DFT results

Within rev-vdW-DF2, the dissociation of adsorbed CoCl2 into adsorbed CoCl and Cl on Co/Si-terminated CoSi(100) with 15.4 preadsorbed H atoms per nm² (1.17 nm² of surface per periodic cell) (remark: the barrier may be too high, as the path starts above the reactants' lowest state) is found to have a length of the breaking Co-Cl bond in the transition state of 2.98 angstrom, an imaginary frequency of the transition state (magnitude, rigid slab) of 40 cm-1, a net atomic Bader charges summed over the adsorbate in the transition state of -0.70 e and a zero-point vibrational energy correction to the forward reaction barrier of -0.02 eV.